Simulation summary

Calculations on interstitial H near the Si₃N₄/Al₀.₂₅Ga₀.₇₅N interfaces on both polar faces (5.7 Å deep in a-Si₃N₄ from interface 2 with the (0001̄) N face of Al₀.₂₅Ga₀.₇₅N, coordination 1 N (q = +1), 1 Si (q = -1)) with TASK (remark: one site in one model; the defect moves or rebonds away from this site; its depth differs with its charge; the same calculation in HSE06 missed its lab check) yield a transition level above valence band of Al0.25Ga0.75N (+1/-1) of 2.25 eV. Calculations on an Al vacancy near the interface of Al2O3 on Al0.25Ga0.75N(0001) (4.1 Å into the Al0.25Ga0.75N from interface 2, the N face, (000-1), of Al0.25Ga0.75N against Al2O3, at a site bonded to 4 N) with HISS (remark: one site in one model; a metastable level in HSE06; the defect moves or rebonds away from this site; a broken-symmetry spin state; the same calculation in HSE06 missed its lab check) yield a transition level above valence band of Al0.25Ga0.75N (+2/+1) of 0.78 eV. With hybrid DFT (HSE06), we obtain for interstitial O near the interface of SiO2 on the polar faces of Al0.25Ga0.75N (0.4 Å into the amorphous SiO2 from interface 2, the N face, (000-1), of Al0.25Ga0.75N against SiO2, bonded to 1 N + 1 Si at charge +1, bonded to 1 Al + 1 Ga + 1 Si at charge -2) (remark: one site in one model; not converged with the cell's size; this method missed its lab check) a transition level above valence band of Al0.25Ga0.75N (0/-2) of 3.10 eV, a transition level below conduction band of Al0.25Ga0.75N (0/-2) of 0.62 eV, a transition level above valence band of amorphous SiO2 (0/-2) of 3.96 eV and a transition level below conduction band of amorphous SiO2 (0/-2) of 3.51 eV.